First-principles data

| Formula | Case | Theory | Remark | Result |
|---|---|---|---|---|
| P-doped Cu Σ5 (310)[001] symmetric tilt grain boundary (fcc) | most energetically favourable interstice, solute density of one atom per 0.81 nm² | DFT-r2SCAN | this method missed its lab check | segregation energy from substitutional solution in bulk copper (negative when the solute is bound) -0.66 eV |
| Ni at the coincidence interface of Cu(111) with Ta-terminated WC-type TaN(0001) | one solute atom per 0.66 nm², matched at 4:3 surface cells, rotated by 30°, TaN strained by -0.6% and -0.6% | DFT-PBEsol | not checked against measurements; an idealized interface, with no sites tried inside the TaN | impurity segregation energy from substitutional solution in bulk copper, energetically most favourable site (negative if bound) -0.29 eV |
| S at the coincidence interface of Cu(001) with TiN(001) | one solute atom per 0.83 nm², matched at 13:9 surface cells, rotated by 33.7°, TiN strained by 1.5% and 1.5% | DFT-PBEsol | not checked against measurements; an idealized interface, with no sites tried inside the TiN | impurity segregation energy from substitutional solution in bulk copper, energetically most favourable site (negative if bound) -1.32 eV |
| Ru at the Cu/β-Si3N4 coincidence phase boundary, (111) plane of Cu against (0001) plane of β-Si3N4 | one solute per 0.50 nm² of interface, lattice-matched at 9:1 surface cells with a 0° twist, mismatch strain of -0.3% and -0.3% taken up by Si3N4 | DFT-r2SCAN | not checked against measurements; an idealized interface, with no sites tried inside the Si3N4 | impurity segregation energy from substitutional solution in bulk copper, energetically most favourable site (negative if bound) -0.43 eV |
| Co impurity at the coincidence interface of (111)-oriented Cu and (0001)-oriented Ru | interfacial solute density of one atom per 0.72 nm², 13:12 surface cells in coincidence at 16.1°, ruthenium layer strained by -2.7% and -2.7% | DFT-PBEsol | not checked against measurements; an idealized interface, with no sites tried inside the Ru | impurity segregation energy from substitutional solution in bulk copper, energetically most favourable site (negative if bound) -0.23 eV |
| Ru at the Cu(111)/Ta2N(0001) coincidence interface (trigonal Ta2N, Ta-terminated) | solute replacing the most compressed Cu atom, one per 0.72 nm², 13:9 surface-cell coincidence, 13.9° rotation, strain on Ta2N -1.2% and -1.2% | DFT-r2SCAN | not checked against measurements; an idealized interface, with no sites tried inside the Ta2N; the solute relaxes over 1 Å off that site | segregation energy from substitutional solution in bulk copper (negative when the solute is bound) -0.33 eV |
| Ru at the coincidence-lattice interface between Cu(111) and Si-terminated 3C-SiC(111) | one solute per 0.72 nm² of interface, lattice-matched at 13:9 surface cells with a 13.9° twist, mismatch strain of -1.4% and -1.4% taken up by SiC | DFT-r2SCAN | not checked against measurements; an idealized interface, with no sites tried inside the SiC | impurity segregation energy from substitutional solution in bulk copper, energetically most favourable site (negative if bound) -1.02 eV |
| Ti at the Cu/SiO2 coincidence phase boundary, (111) plane of Cu against the O-terminated (0001) plane of α-quartz SiO2 | solute replacing the most open Cu atom, one per 0.66 nm², 4:1 surface-cell coincidence, 0° rotation, strain on SiO2 2.8% and 2.8% | DFT-r2SCAN | not checked against measurements; an idealized interface, with no sites tried inside the SiO2; the solute relaxes over 1 Å off that site | segregation energy from substitutional solution in bulk copper (negative when the solute is bound) -3.41 eV |
| Si-doped Cu(111)/bilayer graphene coincidence interface | substituting on the most open Cu site, one solute atom per 0.66 nm², matched at 12:13 surface cells, rotated by 16.1°, graphene strained by -1.5% and -1.5% | r²SCAN+rVV10 | not checked against measurements; an idealized interface, with no sites tried inside the graphene | segregation energy from substitutional solution in bulk copper (negative when the solute is bound) -0.40 eV |
| In at the coincidence interface of Cu(111) with bcc Ta(110) | interfacial solute density of one atom per 0.78 nm², 14:10 surface cells in coincidence at 10.2°, tantalum layer strained by 3.1% and -2.7% | RPBE | not checked against measurements; an idealized interface, with no sites tried inside the Ta | impurity segregation energy from substitutional solution in bulk copper, energetically most favourable site (negative if bound) -0.33 eV |